Calculated properties

| crystal | space group | case | theory | remark | energy of formation [eV/atom] |
|---|---|---|---|---|---|
| padmaite (PdBiSe) | - | - | SCAN | doubtful: it includes the strain energy of another functional's geometry | -0.4 |
| Ba2ZrMnO6 | Fm-3m | - | r2SCAN | not the ground state | -3.1 |
| Fe2CoNi5 | Cmmm | - | PBEsol | - | -0.1 |
| Si5C3 | I-42m | - | PET-OMAD-S+D3(BJ) (machine-learned potential) | - | 0.0 |
| GaB5P6 | P3m1 | - | SCAN | doubtful: it includes the strain energy of another functional's geometry | -0.3 |
| BaAu3In3 | Pmmn | - | optB88-vdW | - | -0.5 |
| MoNi3 | Pmmn | - | PET-OMat-S (machine-learned potential) | - | -0.1 |
| Nb6Mo5Ti | Immm | - | MACE-MPA-0 (machine-learned potential) | - | -0.1 |
| In4GaTe3Se2 | R-3m | - | PET-OMat-S (machine-learned potential) | - | -0.3 |
| HfPdSi | P-62m | - | HSE06 | doubtful: it includes the strain energy of another functional's geometry | -1.0 |
| Mg3Ir2PdIn3 | P-62m | - | HSE06 | doubtful: it includes the strain energy of another functional's geometry | -0.4 |
| MgAu5Cu4 | P4/mmm | - | MS-PBEl | doubtful: it includes the strain energy of another functional's geometry | -0.2 |
| Pb4SnS4Se | Imm2 | - | r2SCAN | - | -0.6 |
| ZnSnPAs | I2_12_12_1 | - | PBEsol+D3(BJ) | doubtful: it includes the strain energy of another functional's geometry | -0.1 |
| Ti8Ru6CuAg | Fmm2 | - | PBEsol | - | -0.5 |
| ZrSnS4 | Pmn21 | sheet, 1 layer | HSE06 | doubtful: it includes the strain energy of another functional's geometry | -1.0 |
| RbLuO2 | P6_3/mmc | - | HSE06 | - | -2.8 |
| Cd4ZnSe2Te3 | Imm2 | - | MACE-MPA-0 (machine-learned potential) | - | -0.5 |
| RbK2TiCl6 | R-3 | - | PBEsol | - | -1.9 |
| Be3HgTe2S2 | Cmm2 | - | WC | - | -0.5 |
| Ge2C | I-4m2 | - | r2SCAN | - | 0.5 |
| Zr3GaC | Cmcm | - | HSE06 | - | -0.8 |
| GaAl2In2BP6 | Cm | - | HSE06 | - | -0.4 |
| Cs2GeBr6 | Fm-3m | - | r2SCAN+SOC | doubtful: it includes the strain energy of another functional's geometry | -1.4 |